| compound | system | method | remark | result |
|---|---|---|---|---|
| low-density amorphous InGaZnO4 (4.75 g/cm³) | O atom (bonded to 2 In, 1 Ga and 1 Zn; 3.04 Å from the defect) at interstitial H (charge +1; as a hydroxyl; nearest metals Zn at 2.3 Å, Zn at 2.4 Å, In at 2.6 Å, Zn at 2.7 Å and Ga at 2.9 Å) | LAK on r2SCAN geometries | such values missed their lab check; a learned potential made the glass | C_Q(¹⁷O) 3.64 MHz |
| amorphous mixed oxide of indium, gallium and zinc in the atomic proportions 2:1:2 | O atom (bonded to 2 In and 1 Zn; 3.80 Å from the defect) at interstitial H (charge -1; as a hydroxyl; nearest metals In at 2.6 Å, Zn at 2.7 Å, In at 2.7 Å, In at 2.7 Å and In at 2.8 Å) | LAK on r2SCAN geometries | such values missed their lab check; a learned potential made the glass; it may ionize in a larger cell; metals trap two of the electrons, and in HSE06 such forms are almost never as stable as charge +1; includes a lasting rearrangement of the glass; the sign means little, as η is near 1 | C_Q(¹⁷O) -4.26 MHz |
| amorphous mixed oxide of indium, gallium and zinc in the atomic proportions 1:3:2 | O atom (bonded to 2 Ga and 1 Zn at 1.81 to 2.02 Å), non-defective cell, melt-quench realization 4 | r2SCAN meta-GGA | such values missed their lab check; a learned potential made the glass | C_Q(¹⁷O) 5.56 MHz; electric field gradient asymmetry parameter 0.10 |
| amorphous In-Ga-Zn oxide (In:Ga:Zn = 1:1:2) | O atom (bonded to 1 In and 3 Zn; 3.73 Å from the defect) at an O vacancy (charge 0; the missing O was bonded to 1 In and 3 Zn; nearest metals In at 1.6 Å, Zn at 1.8 Å, Zn at 2.3 Å, Zn at 2.4 Å and Ga at 3.6 Å) | r2SCAN meta-GGA | such values missed their lab check; a learned potential made the glass | C_Q(¹⁷O) 3.02 MHz; electric field gradient asymmetry parameter 0.24 |